Calculated properties

r2SCAN meta-GGA run on fluorite ceria, Ge incorporated on the Ce sublattice (remark: this charge state isn't settled) finished: Q_Bader(Ge), q = -2 = 1.47 e
HSE06 on r2SCAN geometries run on underdense amorphous InGaZnO₄ of density 5.53 g/cm³, O atom (bonded to 3 In and 1 Zn; 2.75 Å from the defect) at an O vacancy holding one H (charge +1; as H on metal; the missing O was bonded to 4 In; nearest metals In at 2.2 Å, In at 2.3 Å, In at 2.5 Å, In at 2.5 Å and Ga at 3.5 Å) (remark: such values missed their lab check; a learned potential made the glass) finished: electric quadrupole coupling constant C_Q of the O-17 nucleus = -2.72 MHz